Computed values

Q: What does r²SCAN give for an O atom (bonded to 3 Ga; 1.69 Å from the defect) at an O vacancy with one H 4.0 Å away (charge +1; as H on metal; the missing O was bonded to 3 Ga; the metals nearest to the vacant site are Ga at 1.7 Å, Ga at 2.1 Å, Ga at 2.4 Å, Ga at 3.0 Å and Ga at 3.4 Å) in amorphous oxide of Ga and Zn in the atomic ratio 5:1 (remark: not checked against measurements; a learned potential made the glass; includes a lasting rearrangement of the glass; without the cell's charged background, about 0.2 eV higher per unit of positive charge; with the core hole its sign may differ)?
A: The initial-state ΔBE(O 1s) vs. the O mean in the defect-free film is 1.40 eV and the ΔE_B(O 1s, initial state) with respect to the same site in the defect-free cell is 0.91 eV.

Q: What does rev-vdW-DF2 give for an antiparallel bilayer of CdCl2 on SnSe2 in AbC AcB stacking (sites lettered from the bottom, anions in capitals, strained to a common lattice) (remark: not checked against measurements; sensitive to the choice of valence shells)?
A: The vertical distance between the nearest atomic planes of adjacent layers is 3.078 Å.

Task: estimate the RPBE//rev-vdW-DF2 result for the reaction MoF6* → MoF5* + F* on Mo/Si-terminated tetragonal MoSi2(110) (remark: this method puts whole depositions too far uphill).
Answer: energy of reaction with all species adsorbed separately -1.33 eV

Task: estimate the CCSD(T)//ωB97X-D3(BJ) result for the gas-phase ligand exchange GeCl4 + In(CH3)3 → GeCl3CH3 + In(CH3)2Cl (remark: not checked against measurements).
Answer: enthalpy of reaction at 298 K -113.3 kJ/mol

Task: estimate the r²SCAN+rVV10 result for the band of the antisymmetric C-H stretch of CH3 bonded to N (the lower in wavenumber of 2 such; 3 modes per cell) at the reacting site after the step N-H* + Hf(NEtMe)4 → N-Hf(NEtMe)3* + HNEtMe on dimerized Si(100)-(2×1) slab with one Si–NH2 and one Si–H bond per dimer (all Si–NH2 on the same side of the row) (1.2 nm² cell) (remark: the product may have lower forms).
Answer: avg. bond length (stretching bonds) 1.101 Å and interatomic force constant along the bond axis, from the Cartesian Hessian 27.1 eV/Å²

Q: What does rev-vdW-DF2 give for N diffusion in Mo toward the stepped (321) surface (the most weakly bound atom of an adsorbed layer of 10.8 N atoms/nm² (6 per cell), with the others left on the surface, from its most stable site 2.15 to 4.3 Å deep to that up to 2.15 Å deep) (remark: not checked against measurements; a whole plane shifted sideways, so it may depend on the slab's size)?
A: The ZPE-uncorrected overall barrier is 1.31 eV, the ZPE(TS) − ZPE(IS) is -0.02 eV and the pre-exp. factor (300 °C) is 7.4e+12 s⁻¹.

Q: What does r²SCAN give for Si3Ge (P-4m2) with Pb on 4.17% of the Si sites (1.5×10²¹ cm⁻³) (ordered alloy, periodic array of neutral dopants, site beside 2 Si and 2 Ge, at the undoped r2SCAN lattice, site symmetry mm2, no spin-orbit coupling) (remark: not checked against measurements; another form is close in energy, and other methods may prefer it)?
A: The conduction band velocity normalized to the undoped band's at the level one electron per dopant would reach (corrected for the dopant array's band folding) is 1, the conduction-band spectral weight after unfolding, at the energy one electron per impurity atom would reach is 95 %, the projection of the conduction band onto Pb atoms at the Fermi energy for one electron per dopant atom is 4.3 % and the host CB weight on the substitution site before doping (at E_F for one electron per dopant) is 3.0 %.

Q: What does r²SCAN give for Fe migration by the vacancy mechanism in Ti2AlN (space group P63/mmc) (on Al's site, paired with a vacancy of Al) (remark: not checked against measurements)?
A: The binding energy of the solute–vacancy pair (positive values mean binding) is -0.01 eV.

Q: What does LAK on r²SCAN geometries give for a Zn atom (bonded to 4 O at 1.96 to 2.06 Å) in amorphous oxide of Ga and Zn in the atomic ratio 2:1 (defect-free, quenched sample 7) (remark: such values missed their lab check; a learned potential made the glass)?
A: The C_Q (e²qQ/h) of ⁶⁷Zn is 14.5 MHz.

Q: What does RPBE ΔSCF on r²SCAN+rVV10 geometries give for a Mo atom (in Cl2MoO; bonded to O and 2 Cl, and to 4 Cu of the surface) of the adsorbed product of the step MoO2Cl2 → MoOCl2* + O* on clean Cu(111) surface (coverage 1.14 per nm²) (remark: not checked against measurements; not fully relaxed in its magnetic state; the product may have lower forms; less sure for a transition metal in a compound)?
A: The Mo 3d5/2 CLS (reference: Mo bonded to 2 O and 2 Cl in MoO2Cl2 gas, adsorbate-free surface WF added) is -5.71 eV.

Task: estimate the PBEsol on r²SCAN+rVV10 geometries result for N dopant on the O site at the 180° (010) domain wall in orthorhombic Pca2_1 ZrO2 (with the tetragonal pattern kept and the polar layers in register, charge -1, defect at (0.25, 0.75, 0.25) of the non-polar parent's cell, 3-fold O site, one defect per 54 Å² of wall) (remark: not checked against measurements; uncorrected for its images' field, which can attract the wall).
Answer: energy difference between the two domains (absolute value) 0.001 eV

Task: estimate the r²SCAN result for a Ga atom (bonded to 4 O; 3.67 Å from the defect) at an O vacancy (charge 0; the missing O was bonded to 4 In; nearest metals In at 1.8 Å, In at 2.1 Å, In at 2.3 Å, In at 2.7 Å and Ga at 3.7 Å) in amorphous oxide of In and Ga in the atomic ratio 2:1 (remark: such values missed their lab check; a learned potential made the glass).
Answer: nuclear quadrupole coupling constant C_Q of ⁷¹Ga 20.8 MHz and asymmetry parameter of the nuclear quadrupole interaction 0.45